formula & space group & system & functional & result \\
\hline
Ca2Pt6B & Fm-3m & (111) surface & the study of adsorption in HSE06+D4 (starting from r²SCAN's structures) & HSE06+D4 adsorption energy of hydrogen -1.15 eV; E_ads of CO (HSE06+D4) -2.39 eV; HSE06-D4 adsorption energy of H relative to that of CO 1.25 eV \\
InCr(BO3)2 & R-3 & - & r²SCAN+U+rVV10 & V/N 9.5 Å³/atom \\